Calculated properties

When an In atom (neighbours O at 2.10, 2.15, 2.18, 2.18, 2.25 and 2.39 Å; nearest metal Ga at 3.07 Å; 4.1 Å from the defect) at an O vacancy with one H 6.0 Å away (charge 0; as H on metal; the missing O was bonded to 1 In and 2 Ga; the metals nearest to the vacant site are In at 2.0 Å, Zn at 2.2 Å, Ga at 2.5 Å, Ga at 3.0 Å and In at 3.1 Å) in amorphous In-Ga-Zn oxide (In:Ga:Zn = 2:3:1) is calculated with LAK on r2SCAN geometries (remark: not checked against measurements; a learned potential made the glass; the isotropic part lacks core polarization; this form is never the stable one in HSE06), the ¹¹⁵In isotropic hyperfine coupling constant is 205 MHz, the principal value of A(¹¹⁵In) with the smallest magnitude is 199 MHz, the intermediate-magnitude principal value of the ¹¹⁵In hyperfine tensor is 200 MHz and the ¹¹⁵In HFCC (largest-magnitude principal component) is 215 MHz.
We ran rev-vdW-DF2 on the band of the O-H stretch of weakly hydrogen-bonded OH bonded to Si (the lower in wavenumber of 2 such; one mode per cell) at the reacting site before the step O-H* + RuCp2 → O-Ru(C5H5)* + CpH on (101) surface of α-cristobalite SiO2 with 4.9 Q³ silanols/nm² (in-plane cell area of 1.6 nm²) and found that its average interatomic distance in the bonds that stretch is 0.981 Å.
When β-Ga2O3 (C2/m) with B on 1.67% of the Ga sites (6.3×10²⁰ cm⁻³) (periodic array of neutral dopants, site beside 4 O, at the undoped r2SCAN lattice, site symmetry m, no spin-orbit coupling) is calculated with TASK on r2SCAN geometries (remark: not checked against measurements; another form is close in energy, and other methods may prefer it), the calculated mean energy of the in-gap dopant band (VBM = 0) is 0.20 eV, the calculated E_bottom(in-gap impurity band) − EV is 0.18 eV, the calculated in-gap impurity band top (VBM = 0) is 0.21 eV, the occupancy of the in-gap impurity band is 100 %, the projection of the in-gap impurity band onto the B atom is 0.0 % and the total projected weight of the in-gap impurity states on B's neighbors is 57 %.
When the gas-phase protonolysis TS for MoF6 + CH3C(O)OH → Mo(CH3C(O)O)F5 + HF (on the S = 0 spin surface) is calculated with ωB97X-D3(BJ), the length of the forming H–F bond is 0.96 Å and the Mayer bond order (MBO) of the H–F bond being formed is 0.87.
When Al on Zr's site next to Ta on Hf's site in HfZrO4 (Pc) (polar orthorhombic phase, Hf and Zr in alternate (001) planes, charge 0, atom: Ta with 7 O at 1.93 to 2.25 Å, part of the defect) is calculated with r2SCAN ΔSCF (remark: such values missed their lab check, which had only other elements; the frozen core may make Ta's shifts 10 to 20% too large), the Ta 4f core-level binding energy shift relative to substitutional Ta on the Hf site in charge state +1 is -0.34 eV, the initial-state Ta 4f binding-energy shift with respect to the Ta_Hf defect with charge +1 is -0.35 eV and the final-state contribution to the Ta 4f core-level shift relative to Ta on the Hf site in charge state +1 is 0.01 eV.
We ran PBEsol on HSE06 geometries on Ga replacing Mg in rock-salt MgO (charge 0, spin 1/2, about Oh symmetry, nucleus: O with 6 Mg at 2.10 to 2.11 Å, 3.64 Å from the atom with the most spin, mean of 8 alike) (remark: this charge is never the stable one) and found that its ¹⁷O Fermi contact term is -8.31 MHz, its anisotropic ¹⁷O hyperfine coupling constant b (A∥ = a + 2b) is -0.18 MHz, its ¹⁷O quadrupolar coupling constant CQ is -0.01 MHz and its spin-up minus spin-down electron count in the atom's Voronoi cell is 0.002 electrons.
We ran HSE on a complex of Si replacing Hf and Zr replacing Hf in ferroelectric orthorhombic HfO2 (charge -1, spin 1/2, about C1 symmetry, nucleus: O with 3 Hf at 2.08 to 2.14 Å, 2.61 Å from the atom with the most spin) (remark: the electron may be partly the host's own) and found that its principal component of A(¹⁷O) with the smallest absolute value is -43.4 MHz, its ¹⁷O A-tensor eigenvalue of intermediate magnitude is -43.4 MHz, its ¹⁷O principal hyperfine coupling constant (largest in magnitude) is -58.6 MHz and its core spin-polarisation contribution to A_iso(¹⁷O) is 3.25 MHz.
When Ti on Si's site next to interstitial O in 4H-SiC (P63mc) (4H polytype, charge -1, spin 1/2, on the quasi-cubic site of Si, about Cs symmetry, nucleus: Si with 4 C at 1.84 to 1.91 Å, 2.97 Å from the atom with the most spin, mean of 2 alike) is calculated with r2SCAN on HSE06 geometries (remark: this charge is never the stable one; sensitive to the k-mesh; rough, as it's sensitive to the k-mesh; the isotropic part lacks core polarization), the isotropic hyperfine interaction with the ²⁹Si nucleus is -6.90 MHz and the anisotropic ²⁹Si hyperfine constant b (A∥ = a + 2b) is -2.09 MHz.